## Ru2SiS4 [Fd-3m]
HSE06 results
calculated VBM–CBM gap: 0.47 eV

## CdB2Te4 [I-4]
HSEsol results
calculated lowest direct bandgap: 2.01 eV
D_calc: 6.09 g/cm3
formation energy with respect to competing phases: 207 meV per atom

## LiTaOF4 [I-4]
r2SCAN+rVV10 results
magnetic moment per atom: 0.00 μB/atom

## CoRhO(PO4) [C2/c]
r2SCAN results
volume: 11.1 A^3/atom

## TcMnGa2 [Fm-3m]
r2SCAN results
volume: 14.0 A^3/atom

## AuCdSn [F-43m]
PBEsol results
volume: 23.0 A^3/atom

## LiSr2MnN4 [P2_1]
r2SCAN results
volume: 14.1 A^3/atom

## Li2TcBr6 [R-3]
r2SCAN+rVV10 results
D_calc: 4.33 g/cm3
formation energy with respect to competing phases: -34 meV per atom
cohesive energy Ec: 3.21 eV/atom